single H adatom on clean RuO$_2$(110) by rev-vdW-DF2 (remark: not checked against measurements) → adsorption energy from the free atom (negative if bound) -3.502 eV
cubic platinum dialuminide in Fm$\bar{3}$m, point defect Cd$_{\mathrm{Al}}$, rich limits set by the pure elements or spontaneous vacancies, ignoring other compounds by RPBE on r2SCAN geometries (remark: not checked against measurements) → solution energy (Pt-rich, Cd from bulk Cd) -0.04 eV, solution energy (Al-rich, Cd from bulk Cd) 1.28 eV
o-Hf$_{0.5}$Zr$_{0.5}$O$_2$(100) on a-SiO$_2$, O atom (bonded to 1 Si at 1.65 Å, 1 Zr at 2.07 Å and 1 Hf at 2.47 Å; 3.6 Å from the defect's centre; at the interface) at an O vacancy with added 2 H (charge +2; 0.7 Å into the amorphous SiO2 from the interface) in a stack by PBEsol ΔSCF on HSE06 geometries (remark: atoms' shifts narrowly missed their lab check; one small model of the interface; the alloy is an ordered stand-in; includes a wider rearrangement of the stack) → core-level O 1s binding-energy shift (relative to the same atom without the defect) 0.62 eV, initial-state part of the O 1s shift (relative to the same atom without the defect) 0.67 eV, final-state (screening) part of the O 1s shift (relative to the same atom without the defect) -0.05 eV
bulk GaAs (F-43m) in which Hg substitutes for 6.25% of the Ga (N_Hg = 1.4×10²¹ cm⁻³), periodic array of neutral dopants, at the undoped r2SCAN lattice, no spin-orbit coupling by LAK on r2SCAN geometries (remark: the same calculation in HSE06 missed its lab check; the mass is rough, as the band is strongly mixed) → optical effective mass of the holes 0.470 m_e, unscreened plasma energy 2.01 eV
single interstitial W atom in a-Ta$_3$N$_5$, charge +6, mean over cells by r2SCAN+rVV10 on r2SCAN geometries (remark: not checked against measurements; a learned potential made the glass; a saddle is unconfirmed; a lower path may be missing; the glass settles at the lowest site, which raises the barrier) → barrier to migrate 10 Å from its lowest site 8.35 eV
indium gallium oxide (amorphous, 3 In per 1 Ga), O atom (bonded to 1 In and 2 Ga at 1.81 to 2.20 Å), defect-free, quenched sample 5 by LAK on r2SCAN geometries (remark: such values missed their lab check; a learned potential made the glass) → quadrupole coupling C_Q of ¹⁷O 5.20 MHz
nonpolar orthorhombic Pbcn polymorph of Hf$_{0.5}$Zr$_{0.5}$O$_2$ in which Al occupies 6.25% of the metal positions and Cl occupies 3.12% of the anion positions, stress-free, one quasi-random Hf15Zr15Al2O62Cl2 cell by r²SCAN (remark: not checked against measurements) → calculated band gap (counting any defect levels) 4.87 eV
amorphous In-Ga-Zn oxide (In:Ga:Zn = 1:3:6), O atom (bonded to 1 Ga and 2 Zn; 2.62 Å from the defect) at an O vacancy holding two H (charge +2; as one H on metal and a hydroxyl; the missing O was bonded to 1 Ga and 3 Zn; nearest metals Ga at 1.6 Å, Zn at 2.1 Å, Zn at 2.1 Å, Zn at 2.6 Å and In at 3.4 Å) by r²SCAN (remark: such values missed their lab check; a learned potential made the glass) → quadrupole coupling C_Q of ¹⁷O -4.82 MHz, field-gradient asymmetry η 0.87
the gas-phase protolysis Ru(dmpd)2 + N2H4 → Ru(NH2NH)(dmpd) + Hdmpd, Hdmpd: 2,4-dimethyl-1,3-pentadiene, dmpd: 2,4-dimethylpentadienyl by transition-state theory with Eckart tunneling on PBE0-D3(BJ)//ωB97X-D3(BJ) (remark: the same calculation in ωB97M-V missed its lab check on rates) → log10 of the rate constant in cm³ molecule⁻¹ s⁻¹ (100 °C, high-pressure limit) -22.6, log10 of the rate constant in cm³ molecule⁻¹ s⁻¹ (200 °C, high-pressure limit) -20.5, log10 of the rate constant in cm³ molecule⁻¹ s⁻¹ (300 °C, high-pressure limit) -19.4, log10 of the rate constant in cm³ molecule⁻¹ s⁻¹ (400 °C, high-pressure limit) -18.7
an extra Zr atom in amorphous Ru50Ti50, relaxed from the largest voids, mean over sites by PBEsol on r2SCAN geometries (remark: the same calculation in r2SCAN missed its lab check; a learned potential made the glass; single hops understate the barrier to diffusion) → barrier of the easiest single hop 1.25 eV
hexagonal zirconium boride in P6/mmm, point defect Pt$_{\mathrm{B}}$ by r²SCAN (remark: not checked against measurements; may not be converged with the cell's size) → solution energy (against bulk Pt and bulk B) 3.49 eV
monoclinic HfO$_2$($\bar{1}$11) hydroxylated to 2.3 bridged and 2.3 terminal OH groups/nm², surface Hf atom (bonded to 6 O, and to I of the adsorbate; 1.9 Å below the adsorbate-free surface's top heavy atom) beside intact adsorbed HI, coverage 0.76 per nm² by r2SCAN ΔSCF on r2SCAN+rVV10 geometries (remark: its lab check passed, but had no case like this; at best metastable, as a reacted form is lower; less sure for a transition metal in a compound) → core-level Hf 4f7/2 binding-energy shift (relative to the substrate's own line) 0.15 eV, initial-state part of the Hf 4f7/2 shift (relative to the substrate's own line) 0.14 eV, final-state (screening) part of the Hf 4f7/2 shift (relative to the substrate's own line) 0.01 eV
orthorhombic antipolar Hf$_{0.75}$Zr$_{0.25}$O$_2$ (space group No. 61, Pbca) containing barium on 6.25% of its cation sites and charge-balancing oxygen vacancies on 3.12% of its O sites, stress-free, one quasi-random Hf23Zr7Ba2O62 cell by r2SCAN+rVV10 (remark: not checked against measurements) → energy relative to the polar Pca21 phase -30.0 meV per formula unit
stibnite diantimony trisulfide in Pnma, point defect F$_{\mathrm{S}}$, on the 4c site with 3 Sb neighbours at a mean 2.75 Å by r2SCAN+rVV10 with HSE06 band edges (remark: this method missed its lab check on levels) → zero phonon line (hole capture at charge -1) 1.28 eV, relaxation energy (hole capture at charge -1) 0.73 eV, mean phonon energy (hole capture at charge -1) 14 meV, lower bound on the Huang Rhys factor (hole capture at charge -1) 53.2, classical barrier to nonradiative capture (hole capture at charge -1) 0.10 eV, emission width at 300 K (hole capture at charge -1) 0.46 eV
cubic scandium trialuminide in Pm$\bar{3}$m, unsupported 3.07-nm-thick nanosheet with (111) faces, made, 13 atomic layers, with 3.5 F atoms/nm² adsorbed in an ordered layer on the top face, 300 K, current along [10-1] by r²SCAN (remark: not checked against measurements) → ballistic conductance per width (Fermi level shifted by -0.2 eV) 14.9 G₀/nm, ballistic conductance per width (Fermi level shifted by -0.1 eV) 14.0 G₀/nm, ballistic conductance per width (Fermi level shifted by +0.1 eV) 14.8 G₀/nm, ballistic conductance per width (Fermi level shifted by +0.2 eV) 14.1 G₀/nm
orthorhombic palladium monosilicide in Pnma, suspended 1.36 nm diameter [010]-oriented nanowire, 34 atoms per repeat, as Pd17Si17 by r²SCAN → mean change in bond length on relaxing from the ideal cut -1.1 %, largest distance between nuclei across the wire 12.8 Å
hafnon (hafnium(IV) silicate), point defect Ge$_{\mathrm{Hf}}$, net spin 1 μB at charge -1 and 0 μB at charge -2 by r²SCAN (remark: one charge is never the lowest (negative U); such barriers missed their lab check, and real ones can be far lower) → classical capture barrier from the configuration-coordinate curves (electron capture at charge -1) 0.34 eV, Marcus capture barrier (electron capture at charge -1) 0.44 eV, classical capture barrier from the configuration-coordinate curves (hole capture at charge -2) 1.38 eV, Marcus capture barrier (hole capture at charge -2) 0.67 eV
(100) ScF$_3$ at the fivefold site, ligand transfer F* + SiBr4 → Br* + SiFBr3, which hands Br to a top Sc atom (originally bonded to 5 F), 1.62 nm² cell by transition-state theory on RPBE//r2SCAN+rVV10 (remark: r2SCAN+rVV10 missed its lab check on barriers; this method's largest rise lies between other states) → log10 of the rate of crossing the barrier in s⁻¹ (from the gas at 1 Torr, per free site, 150 °C) -9.2, log10 of the rate of crossing the barrier in s⁻¹ (from the gas at 1 Torr, per free site, 250 °C) -7.5, log10 of the rate of crossing the barrier in s⁻¹ (from the gas at 1 Torr, per free site, 350 °C) -6.2
Ir(111), with a quarter layer of O in fcc hollows (2×2), Cl atom (bonded to Mo; Cl-Mo 2.29 Å) of intact adsorbed MoCl5, coverage 0.98 per nm² by PBEsol ΔSCF on r2SCAN+rVV10 geometries (remark: its lab check passed, but had no case like this; may be in another magnetic state; at best metastable, as a reacted form is lower; a bond of the surface opens) → core-level Cl 2p3/2 binding energy (from the Fermi level, calibrated to one measured line) 197.45 eV
amorphous SiOₓ with x = 1.5 (modelled as Si44O66), reaction Si-O + NH3 → Si-NH2 + H-O of one molecule with one Si-O bond, at one 1.63 Å bond picked for a low transition state, with the attacked Si bonded to 3 O and 1 Si, and the leaving O to 2 Si at an angle of 157° to the bond, at the transition state by r2SCAN+rVV10 (remark: the glass is a bond-switching model; the highest of 2 saddles; a higher saddle may lie on the way) → imaginary wavenumber with the rest of the glass held still 37 cm-1, distance from the attacked Si to the leaving O 2.66 Å, distance from the attacked Si to the molecule's N 1.83 Å, distance from the molecule's N to the transferred H 1.06 Å, distance from the leaving O to the transferred H 1.59 Å
(0001) face of beta-Si$_3$N$_4$ carrying 6.0 NH$_2$ and 6.0 NH groups per square nanometer, etch step (*N)2(*NH)Si(SH) + HF(g) + H2O(g) → (*N)2SiF(SH) + *NH2 + H2O(g) (HF breaking the Si-N back bond (to *NH), with H2O as the proton's relay), 1.50 nm² cell by r2SCAN+rVV10 (remark: this method missed its lab check on barriers; a higher saddle may lie on the way; a proton is already shared or passed in the adsorbed state; the path runs on past a lower adduct) → activation barrier (from the adsorbed state) 2.17 eV, overall barrier (largest rise from any state to a later one, desorption included) 2.70 eV
V_O–2H complex near the Al$_2$O$_3$/GaN(0001) interface, 2.7 Å into the amorphous Al2O3 from interface 1, the Ga face, (0001), of GaN against Al2O3 by HSE06 (remark: one site in one model; the passivant doesn't stay bonded at the defect) → net spin moment (charge state +4) 0.00 μB
bixbyite yttrium sesquioxide, interstitial In (In$_{\mathrm{i}}$) diffusion, path: the lowest for long-range travel, charge +1 by r²SCAN (remark: a rival form or path lies close; not checked against measurements) → migration barrier at a hydrostatic volume change of -1.5% 1.088 eV, migration barrier at a hydrostatic volume change of +1.5% 0.956 eV, migration barrier at -2% biaxial strain in the (001) plane in the most favourable orientation 0.971 eV, migration barrier at +2% biaxial strain in the (001) plane in the most favourable orientation 0.762 eV, migration barrier at -1% strain under uniaxial stress along [110] in the most favourable orientation 1.031 eV, migration barrier at +1% strain under uniaxial stress along [110] in the most favourable orientation 1.016 eV
monoclinic ZrO2 in P21/c, Ni on Zr's site, charge +2, spin 1, about C1 symmetry, nucleus: O with 3 Zr at 2.03 to 2.21 Å, 2.79 Å from the atom with the most spin by HSE06 (remark: a lower, rearranged state exists; the sign means little, as η is near 1) → quadrupole coupling eQVzz/h of ¹⁷O -1.13 MHz, field-gradient asymmetry η 0.93